| compound | symmetry | system | functional | remark | result |
|---|---|---|---|---|---|
| α-Al2O3 | #167 | Cd_Al, charge +1, spin 1, about C3 symmetry, nucleus: Cd with 6 O at 2.04 to 2.15 Å, part of the defect, 2.15 Å from the atom with the most spin | DD-PBE0 on HSE06 geometries | - | net spin on the atom (in its Voronoi cell) 0.235 electrons |
| 4H-SiC | #186 | vanadium on the Si site paired with S on the C site, 4H polytype, charge 0, spin 3/2, on the quasi-cubic site of C and the quasi-cubic site of Si, about Cs symmetry, nucleus: Si with 4 C at 1.82 to 1.91 Å, 3.14 Å from the atom with the most spin, mean of 2 alike | HSE06 | - | net spin on the atom (in its Voronoi cell) 0.022 electrons; net s spin on the atom (in its PAW sphere) 0.009 electrons; net p spin on the atom (in its PAW sphere) 0.007 electrons |
| A-La2O3 | - | Sn_La, charge -2, spin 1/2, about C1 symmetry, nucleus: La with 7 O at 2.34 to 3.04 Å, 3.67 Å from the atom with the most spin | PBEsol on HSE06 geometries | this charge is never the stable one | net spin on the atom (in its Voronoi cell) 0.054 electrons |
| C | Fd-3m | Fe on C's site, charge -1, spin 1/2, about C3v symmetry, nucleus: C with 4 C at 1.49 to 1.55 Å, 2.64 Å from the atom with the most spin, mean of 3 alike | r2SCAN on HSE06 geometries | - | net spin on the atom (in its Voronoi cell) 0.019 electrons |
| monoclinic HfO2 | P21/c | Sc on Hf's site next to Sc on Hf's site, charge -1, spin 1/2, about C1 symmetry, nucleus: Sc with 7 O at 2.06 to 2.26 Å, part of the defect, 2.14 Å from the atom with the most spin | PBEsol on HSE06 geometries | this charge is never the stable one | net spin on the atom (in its Voronoi cell) -0.011 electrons |
| c-Si | - | Cl_Si, charge 0, spin 1/2, about C1 symmetry, nucleus: Si with 4 Si at 2.35 to 2.36 Å, 6.82 Å from the atom with the most spin | DD-PBE0 on HSE06 geometries | may be spin-contaminated | net spin on the atom (in its Voronoi cell) 0.028 electrons |
| β-Si3N4 | #176 | Nb_Si, charge -1, spin 1, about Cs symmetry, nucleus: Si with 4 N at 1.69 to 1.75 Å, 3.34 Å from the atom with the most spin, mean of 2 alike | r2SCAN on HSE06 geometries | - | net spin on the atom (in its Voronoi cell) 0.010 electrons |
| monoclinic ZrO2 | #14 | W_Zr, charge +1, spin 1/2, about C1 symmetry, nucleus: W with 7 O at 1.91 to 2.24 Å, part of the defect and with the most spin | DD-PBE0 on HSE06 geometries | - | net spin on the atom (in its Voronoi cell) 0.750 electrons |
| hafnium zirconium oxide HfZrO4 | #7 | (V_O + Si_Hf) complex, polar orthorhombic phase, Hf and Zr in alternate (001) planes, charge +1, spin 1/2, on the O site with 2 Hf and 2 Zr at a mean 2.19 Å, about C1 symmetry, nucleus: Hf with 7 O at 2.07 to 2.26 Å, 3.77 Å from the atom with the most spin | r2SCAN on HSE06 geometries | this charge is never the stable one | net spin on the atom (in its Voronoi cell) 0.005 electrons |
| alpha-quartz SiO2 | - | (Cu_i + S_O) complex, charge 0, spin 1/2, about C1 symmetry, nucleus: Cu with 2 O at 2.15 to 2.22 Å, 1 S at 2.22 Å and 1 Si at 2.26 Å, part of the defect and with the most spin | PBEsol on HSE06 geometries | this charge is never the stable one | net spin on the atom (in its Voronoi cell) 0.319 electrons |
| zircon-type HfSiO4 | - | Y_Hf, charge 0, spin 1/2, about C1 symmetry, nucleus: Si with 4 O at 1.60 to 1.66 Å, 1.66 Å from the atom with the most spin | DD-PBE0 on HSE06 geometries | the defect's images may have set the spin's place | net spin on the atom (in its Voronoi cell) -0.008 electrons |
| zinc-blende InP | F-43m | Ga on P's site, charge 0, spin 1, about C3v symmetry, nucleus: In with 4 P at 2.56 Å, 6.46 Å from the atom with the most spin, mean of 6 alike | r2SCAN on HSE06 geometries | the ground state is unsure | net spin on the atom (in its Voronoi cell) 0.013 electrons |